First-principles data

| formula | space group | functional | result |
|---|---|---|---|
| Zn3BeSe4 | I-42m | HSE | calculated band-gap energy 2.9 eV |
| Heusler Cu2ZrAl | Fm-3m | r²SCAN | calculated band-gap energy 0.0 eV |
| AuTe2I | Pmma | r²SCAN+rVV10 | density 7.76 g/cm3; energy above the lowest-energy combination of other phases -21 meV atom⁻¹; atomization energy per atom 2.69 eV/atom; N(EF) 0.08 per eV per atom |
| orthorhombic Ba2ZnSe3 | Pnma | HSE06, with r²SCAN's spin-orbit correction | calculated photodiode Eg 2.50 eV |
| Ag2MgSiTe4 | I-4 | r²SCAN | density 5.17 g/cm3; energy above the lowest-energy combination of other phases 5 meV atom⁻¹; atomization energy per atom 2.99 eV/atom |
| gamma-TaON | - | r²SCAN | magnetization M 0.0 μB/atom |
| orthorhombic Sc11Ni4Al9 | Cmmm | r²SCAN | ΔEf -0.6 eV/atom |
| rhombohedral Ta2Cr2C3 | R-3m | r²SCAN | magnetization M 0.0 μB/atom |